With r²SCAN, we obtain for Au4Ge2Hf3 (space group P-62m) an imaginary part of the interband dielectric function at 0.5 eV of 41, an imaginary part of the interband dielectric function at 0.75 eV of 23, an imaginary part of the interband dielectric function at 1 eV of 15, an imaginary part of the interband dielectric function at 1.25 eV of 17, an imaginary part of the interband dielectric function at 1.5 eV of 18 and an imaginary part of the interband dielectric function at 2 eV of 16.
Calculations on In2PtSr5 (space group Pbam) with r²SCAN yield a Sr 4d projected DOS at the Fermi level (states/eV per Sr atom) of 0.37, a Pt 5d projected DOS at the Fermi level (states/eV per Pt atom) of 0.030, an In 5s projected DOS at the Fermi level (states/eV per In atom) of 0.020 and an In 5p projected DOS at the Fermi level (states/eV per In atom) of 0.88.
Calculations on As2BiS4 (space group P1) with r2SCAN shifted to the HSE06 gap+SOC yield a RI (long-wavelength limit) of 3.18, an optical dielectric constant of 10.1, a n at 589 nm of 3.85, a zero-frequency electronic birefringence Δn(0) of 0.366, a birefringence at 589 nm of 0.420 and a direct absorption edge (α = 1 μm⁻¹) of 1.59 eV.
With r²SCAN, we obtain for CdRh2Th (space group P4/mmm) an average imaginary part of the interband relative permittivity (800–2500 nm) of 21.